Calculated properties

compound; case; theory; remark; ΔΔE_TS (covered − clean, each vs. gas phase) [eV]
reaction SiH3CH3* → CH3* + SiH3* on Si-terminated tetragonal MoSi2(112) precovered with 4.0 PF3 per nm²; simulation cell of 1.24 nm² in the surface plane; r2SCAN+rVV10//rev-vdW-DF2; "the same calculation in rev-vdW-DF2 missed its lab check on clean surfaces' barriers; the layer has a lower arrangement that the search missed; counts from the reactant's rearranged layer; the top may be too high, as its layer is in a higher form than the reactant's; the search may have missed a lower arrangement of the layer; the clean surface was searched harder than the layer; only an estimate, as no saddle converged; it binds differently on the clean surface"; 0.88
surface reaction Si2H6* → SiH3SiH2* + H* over CoSi(100) (Co/Si termination) at a Me-amd coverage of 3.2 per nm²; 1.56 nm² cell, Me-amd: N,N'-dimethylacetamidinate; optB88-vdW//rev-vdW-DF2; "the same calculation in rev-vdW-DF2 missed its lab check on clean surfaces' barriers; the layer has a lower arrangement that the search missed; the clean surface's cell may differ in width"; 1.15